First-principles data

Compound & Symmetry & Functional & Density of states at the Fermi energy [per eV per atom] \\
\hline
Mg6ScS8 & Fm-3m & DFT (r2SCAN) & 0.43 \\